DFT results

We ran harmonic transition-state theory on rev-vdW-DF2 on the step in which adsorbed CH2CH2I and adsorbed O react to give adsorbed CH2ICH and adsorbed OH on W(110) (remark: this method missed its lab check on barriers; the path's real top is probably higher; only an estimate, as no saddle converged) and found that its log10 of the forward rate constant in site⁻¹ s⁻¹ at 200 °C and unit coverages is 2.5, its log10 of the forward rate constant in site⁻¹ s⁻¹ at 300 °C and unit coverages is 4.4 and its log10 of the forward rate constant in site⁻¹ s⁻¹ at 400 °C and unit coverages is 5.9.
We ran harmonic transition-state theory on rev-vdW-DF2 on Zn(C2H5)2* → Zn(C2H5)* + C2H5* on Mo(110) precovered with 5.3 I atoms/nm² (slab cell with a surface area of 1.12 nm²) (remark: this method missed its lab check on clean surfaces' barriers; may be too fast, as any rise to the separated fragments isn't counted) and found that its log10(kf/s⁻¹) at 200 °C is 11.5, its log10(kf/s⁻¹) at 300 °C is 11.6, its log10(kf/s⁻¹) at 400 °C is 11.8 and its log10 of the reactive sticking probability at 300 °C, assuming no blocking by the layer is 0.0.
We ran harmonic transition-state theory on r2SCAN+rVV10//rev-vdW-DF2 on the reaction Ir(Me-amd)(CO)2* → Ir(CO)2* + Me-amd* on Ir(111) precovered with 23.0 B per nm² (1.61 nm² cell, Me-amd: N,N'-dimethylacetamidinate) (remark: the same calculation in rev-vdW-DF2 missed its lab check on clean surfaces' barriers; the layer has a lower arrangement that the search missed; the barrier may be far too high, as the path may not begin at the reactant's lowest pose; the search may have missed a lower arrangement of the layer; DFT didn't follow the whole path; may be too fast, as any rise to the separated fragments isn't counted) and found that its log10(kf/s⁻¹) at 200 °C is 0.8, its log10(kf/s⁻¹) at 300 °C is 2.9, its log10(kf/s⁻¹) at 400 °C is 4.4 and its log10 γ at 300 °C, γ = reaction probability per gas-surface collision is 0.0.
When the reaction Ni(CH2CHCH2)(Cp)* + H* → Ni(Cp)* + CH3CHCH2* on Ni/Si-terminated NiSi(010) (axes b < a < c) is calculated with harmonic transition-state theory on r2SCAN+rVV10//rev-vdW-DF2 (remark: the same calculation in rev-vdW-DF2 missed its lab check on barriers; a lower path, on which other bonds change too, may exist; the barrier may be far too high, as the path may not begin at the reactant's lowest pose; only an estimate, as no saddle converged), the log10 of the forward rate constant in site⁻¹ s⁻¹ at 200 °C and unit coverages is -0.2, the log10 of the forward rate constant in site⁻¹ s⁻¹ at 300 °C and unit coverages is 2.2, the log10 of the forward rate constant in site⁻¹ s⁻¹ at 400 °C and unit coverages is 3.9 and the log10 of the reverse reaction rate per site in s⁻¹ at unit coverages and 300 °C is -12.7.
When *Al(CH2CHCH2)Cl → *Al(CH2CHCH2) + *Cl on Ni2Al3(10-11) (Al-terminated) is calculated with harmonic transition-state theory on r2SCAN+rVV10//rev-vdW-DF2 (remark: the same calculation in rev-vdW-DF2 missed its lab check on barriers), the log10(kf/s⁻¹) at 200 °C is 10.3, the log10(kf/s⁻¹) at 300 °C is 10.7, the log10(kf/s⁻¹) at 400 °C is 10.9 and the log10 of the reverse reaction rate per site in s⁻¹ at unit coverages and 300 °C is 10.8.
We ran harmonic transition-state theory on rev-vdW-DF2 on the reaction CH3OH* → CH3* + OH* on Ru(0001) precovered with 2.9 CH2CHCH2 per nm² (1.02 nm² cell) (remark: this method missed its lab check on clean surfaces' barriers; the program warned about an electronic state; a lower path, on which other bonds change too, may exist) and found that its log10(kf/s⁻¹) at 200 °C is -4.2, its log10(kf/s⁻¹) at 300 °C is -1.3, its log10(kf/s⁻¹) at 400 °C is 0.7, its log10 of the reverse reaction rate per site in s⁻¹ at unit coverages and 300 °C is -8.7 and its log10 of the reactive sticking probability at 300 °C, assuming no blocking by the layer is -11.6.
We ran harmonic transition-state theory on rev-vdW-DF2 on *Al(N(CH3)2)3F → *Al(N(CH3)2)3 + *F on RuAl(110) (Al/Ru termination) (remark: this method missed its lab check on barriers; a much lower path may exist) and found that its log10(kf/s⁻¹) at 200 °C is 2.6, its log10(kf/s⁻¹) at 300 °C is 4.7, its log10(kf/s⁻¹) at 400 °C is 6.1 and its log10 of the reverse reaction rate per site in s⁻¹ at unit coverages and 300 °C is 6.9.
We ran harmonic transition-state theory on RPBE//rev-vdW-DF2 on the reaction C2H2* → 2 CH* on Si-terminated ZrSi2(021) (axes c < a < b) and found that its log10(kf/s⁻¹) at 200 °C is 0.1, its log10(kf/s⁻¹) at 300 °C is 2.4, its log10(kf/s⁻¹) at 400 °C is 4.1, its log10 of the reverse reaction rate per site in s⁻¹ at unit coverages and 300 °C is -3.2 and its log10 γ at 300 °C, γ = reaction probability per gas-surface collision is 0.0.
When the reaction AlH3(N(CH3)3)* → AlH3* + N(CH3)3* on Al/Ni-terminated NiAl(110) precovered with 1.2 iPr-amd per nm² (1.64 nm² cell, iPr-amd: N,N'-diisopropylacetamidinate) is calculated with harmonic transition-state theory on rev-vdW-DF2 (remark: this method missed its lab check on clean surfaces' barriers; only an estimate, as no saddle converged; may be too fast, as any rise to the separated fragments isn't counted), the log10(kf/s⁻¹) at 200 °C is 6.2, the log10(kf/s⁻¹) at 300 °C is 7.7, the log10(kf/s⁻¹) at 400 °C is 8.7 and the log10 of the reactive sticking probability at 300 °C, assuming no blocking by the layer is 0.0.
When CH2CHCHCH(ads) → CHCHCHCH(ads) + H(ads) on HfN(100) with mixed Hf/N termination is calculated with harmonic transition-state theory on r2SCAN+rVV10//rev-vdW-DF2 (remark: the same calculation in rev-vdW-DF2 missed its lab check on barriers), the log10(kf/s⁻¹) at 200 °C is 2.7, the log10(kf/s⁻¹) at 300 °C is 4.5, the log10(kf/s⁻¹) at 400 °C is 5.7 and the log10 of the reverse reaction rate per site in s⁻¹ at unit coverages and 300 °C is 4.0.
We ran harmonic transition-state theory on RPBE//rev-vdW-DF2 on SiH2I2* dissociating to SiHI2* + H* on Co/Si-terminated CoSi(100) at 0.6 iPr-dad/nm² (1.56 nm² cell, iPr-dad: 1,4-diisopropyl-1,4-diazabutadiene) (remark: an adsorbed state may be short-lived; it may split as it lands) and found that its log10(kf/s⁻¹) at 200 °C is 10.8, its log10(kf/s⁻¹) at 300 °C is 11.2 and its log10(kf/s⁻¹) at 400 °C is 11.6.
When dissociation of adsorbed O2 into 2 adsorbed O atoms on Rh(211) at a Cl precoverage of 5.6 nm⁻² (slab cell with a surface area of 1.07 nm²) is calculated with harmonic transition-state theory on RPBE//rev-vdW-DF2 (remark: an adsorbed state may be short-lived; the saddle is mainly another motion than the bond's breaking), the log10(kf/s⁻¹) at 200 °C is 10.0, the log10(kf/s⁻¹) at 300 °C is 10.5 and the log10(kf/s⁻¹) at 400 °C is 10.9.
We ran harmonic transition-state theory on r2SCAN+rVV10//rev-vdW-DF2 on the HCO* → CH* + O* step on the (101) face of Al/Cu-terminated θ-CuAl2 (remark: the same calculation in rev-vdW-DF2 missed its lab check on barriers; the surface itself rearranges) and found that its log10(kf/s⁻¹) at 200 °C is 12.2, its log10(kf/s⁻¹) at 300 °C is 12.4 and its log10(kf/s⁻¹) at 400 °C is 12.5.
When H transfer to the surface (SiH4* → SiH3* + H*) on the Si-terminated (112) slab of tetragonal WSi2 with a preadsorbed Br layer of 6.4 atoms nm⁻² (slab cell with a surface area of 1.24 nm²) is calculated with harmonic transition-state theory on RPBE//rev-vdW-DF2 (remark: the surface itself rearranges; the layer has a lower arrangement that the search missed; the reactant is unbound in this method, so this means little), the log10(kf/s⁻¹) at 200 °C is -2.3, the log10(kf/s⁻¹) at 300 °C is 0.0 and the log10(kf/s⁻¹) at 400 °C is 1.7.
When CH3CH2CH(ads) → CH3CH2C(ads) + H(ads) on tetragonal MoSi2(110) (Mo/Si termination) is calculated with harmonic transition-state theory on optB88-vdW//rev-vdW-DF2 (remark: the same calculation in rev-vdW-DF2 missed its lab check on barriers), the log10(kf/s⁻¹) at 200 °C is 12.3, the log10(kf/s⁻¹) at 300 °C is 12.5, the log10(kf/s⁻¹) at 400 °C is 12.7 and the log10 of the reverse reaction rate per site in s⁻¹ at unit coverages and 300 °C is 6.9.
When Si2H6* dissociation to SiH3SiH2* + H* over I-precovered (5.9 nm⁻²), Si-terminated C54-TiSi2(111) (slab cell with a surface area of 1.36 nm²) is calculated with harmonic transition-state theory on r2SCAN+rVV10//rev-vdW-DF2 (remark: the same calculation in rev-vdW-DF2 missed its lab check on clean surfaces' barriers; the layer has a lower arrangement that the search missed; the surface itself rearranges; the layer rearranges into a higher form than its reference, and a lower one may exist), the log10(kf/s⁻¹) at 200 °C is 5.3, the log10(kf/s⁻¹) at 300 °C is 6.3 and the log10(kf/s⁻¹) at 400 °C is 7.0.
We ran harmonic transition-state theory on r2SCAN+rVV10//rev-vdW-DF2 on dissociation of adsorbed AlCl2 into AlCl* and Cl* on Al-terminated ZrAl3(110) (D0₂₃ structure) (remark: the same calculation in rev-vdW-DF2 missed its lab check on barriers) and found that its log10(kf/s⁻¹) at 200 °C is 9.6, its log10(kf/s⁻¹) at 300 °C is 10.2, its log10(kf/s⁻¹) at 400 °C is 10.6 and its log10 of the reverse reaction rate per site in s⁻¹ at unit coverages and 300 °C is 10.3.
When the reaction SiCl4* → SiCl3* + Cl* on Si-terminated MnP-type RhSi(011) (axes b < a < c) precovered with 3.8 PF3 per nm² (slab cell with a surface area of 1.58 nm²) is calculated with harmonic transition-state theory on optB88-vdW//rev-vdW-DF2 (remark: the same calculation in rev-vdW-DF2 missed its lab check on clean surfaces' barriers; may be too fast, as any rise to the separated fragments isn't counted), the log10(kf/s⁻¹) at 200 °C is -2.2, the log10(kf/s⁻¹) at 300 °C is 0.3, the log10(kf/s⁻¹) at 400 °C is 2.0 and the log10 of the reactive sticking probability at 300 °C, assuming no blocking by the layer is -10.6.
When the reaction SiCl4* → SiCl3* + Cl* on Si-terminated PtSi(011) (axes b < a < c) precovered with 5.1 Cl per nm² (1.58 nm² cell) is calculated with harmonic transition-state theory on RPBE//rev-vdW-DF2 (remark: the barrier may be too high, as the path starts above the reactants' lowest state; the layer rearranges into a higher form than its reference, and a lower one may exist; the reactant is unbound in this method, so this means little), the log10(kf/s⁻¹) at 200 °C is -21.1, the log10(kf/s⁻¹) at 300 °C is -15.4 and the log10(kf/s⁻¹) at 400 °C is -11.3.
When the reaction Sc(MeCp)3* + H* → Sc(MeCp)2* + MeCpH* on Sc/Si-terminated ScSi(010) (axes c < a < b) (MeCpH: 1-methylcyclopentadiene) is calculated with harmonic transition-state theory on RPBE//rev-vdW-DF2 (remark: an adsorbed state has a lower form, perhaps behind a barrier; the saddle is only one stage's, and another may be higher; DFT didn't follow the whole path), the log10 of the forward rate constant in site⁻¹ s⁻¹ at 200 °C and unit coverages is 1.0, the log10 of the forward rate constant in site⁻¹ s⁻¹ at 300 °C and unit coverages is 3.1 and the log10 of the forward rate constant in site⁻¹ s⁻¹ at 400 °C and unit coverages is 4.6.
When surface scission of the Co–CH3CH(CH3)NCHCNCH(CH3)CH3 bond, Co(CH3CH(CH3)NCHCNCH(CH3)CH3)* → Co* + CH3CH(CH3)NCHCNCH(CH3)CH3*, on CoSi2(110) with mixed Co/Si termination is calculated with harmonic transition-state theory on optB88-vdW//rev-vdW-DF2 (remark: the same calculation in rev-vdW-DF2 missed its lab check on barriers; an earlier saddle may be higher), the log10(kf/s⁻¹) at 200 °C is 10.4, the log10(kf/s⁻¹) at 300 °C is 10.8, the log10(kf/s⁻¹) at 400 °C is 11.0 and the log10 of the reverse reaction rate per site in s⁻¹ at unit coverages and 300 °C is 5.3.
When the Langmuir–Hinshelwood step Pt(acac)2* + O* → Pt(acac)* + CH3C(O)2CHC(CH3)O* over Pt(111) (acac: acetylacetonate) is calculated with harmonic transition-state theory on RPBE//rev-vdW-DF2 (remark: the saddle is only one stage's, and another may be higher; DFT didn't follow the whole path), the log10 of the forward rate constant in site⁻¹ s⁻¹ at 200 °C and unit coverages is -7.7, the log10 of the forward rate constant in site⁻¹ s⁻¹ at 300 °C and unit coverages is -4.3, the log10 of the forward rate constant in site⁻¹ s⁻¹ at 400 °C and unit coverages is -2.0 and the log10 of the reverse reaction rate per site in s⁻¹ at unit coverages and 300 °C is -7.9.
We ran harmonic transition-state theory on optB88-vdW//rev-vdW-DF2 on the reaction SiClI2* → SiClI* + I* on Si-terminated HfSi(210) (axes b < c < a) (remark: the same calculation in rev-vdW-DF2 missed its lab check on barriers) and found that its log10(kf/s⁻¹) at 200 °C is 12.0, its log10(kf/s⁻¹) at 300 °C is 12.1, its log10(kf/s⁻¹) at 400 °C is 12.2 and its log10 of the reverse reaction rate per site in s⁻¹ at unit coverages and 300 °C is 9.4.